{"compound": "alpha-aluminum oxide", "system": "Zr–H defect pair (Zr_Al–H_i), charge -1, spin 1/2, about C1 symmetry, nucleus: H with 1 Al at 1.68 Å and 1 Zr at 1.77 Å, part of the defect, 1.77 Å from the atom with the most spin", "method": "DD-PBE0 on HSE06 geometries", "¹H Fermi contact coupling [MHz]": -22.4, "¹H dipolar hyperfine coupling T (A∥ = a_iso + 2T) [MHz]": 7.29, "spin density integrated over the atom's Voronoi cell [electrons]": 0.053}
{"compound": "monoclinic HfO2", "space_group": "P21/c", "system": "Sc on Hf's site next to interstitial H, charge -1, spin 1/2, about C1 symmetry, nucleus: H with 1 O at 0.99 Å, 1 Hf at 2.35 Å and 1 Sc at 2.38 Å, part of the defect, 2.35 Å from the atom with the most spin", "method": "r²SCAN on HSE06 geometries", "remark": "this charge is never the stable one", "¹H Fermi contact coupling [MHz]": -5.78, "¹H dipolar hyperfine coupling T (A∥ = a_iso + 2T) [MHz]": 11.9, "spin density integrated over the atom's Voronoi cell [electrons]": 0.167}
{"compound": "HfZrO4", "space_group": "Pc", "system": "W on Hf's site next to interstitial H, polar orthorhombic phase, Hf and Zr in alternate (001) planes, charge 0, spin 1/2, about C1 symmetry, nucleus: H with 1 W at 1.65 Å and 1 Zr at 2.39 Å, part of the defect, 1.65 Å from the atom with the most spin", "method": "HSE", "¹H Fermi contact coupling [MHz]": -58.2, "¹H dipolar hyperfine coupling T (A∥ = a_iso + 2T) [MHz]": 10.0, "spin density integrated over the atom's Voronoi cell [electrons]": -0.012, "s-orbital spin population in the atom's PAW sphere [electrons]": -0.015}
{"compound": "ZrSiO4", "space_group": "I41/amd", "system": "F on O's site next to interstitial H, charge +1, spin 1/2, about C1 symmetry, nucleus: H with 1 O at 0.99 Å, part of the defect, 2.83 Å from the atom with the most spin", "method": "DD-PBE0 on HSE06 geometries", "remark": "this charge is never the stable one", "¹H Fermi contact coupling [MHz]": 5.56, "¹H dipolar hyperfine coupling T (A∥ = a_iso + 2T) [MHz]": 2.95, "spin density integrated over the atom's Voronoi cell [electrons]": 0.005}